a free-standing (010) film of 6 cation layers cut from antipolar orthorhombic (Pbca) Hf0.5Zr0.5O2 (indexed on a 10.0 × 5.2 × 5.1 Å cell, Hf and Zr in alternate planes, at +1.5% biaxial strain, bare) was studied in r2SCAN+rVV10 (remark: not checked against measurements; it may have no barrier to the lower form; only metastable), where its surface stress along the 5.14 Å cell edge (tensile positive) equals -2.22 N/m, its diagonal component of the surface stress tensor perpendicular to the 5.14 Å lattice vector (tension taken as positive) equals -3.87 N/m and its shear surface stress abs(f$_{12}$) (axis 1 along the 5.14 Å lattice vector) equals 0.00 N/m.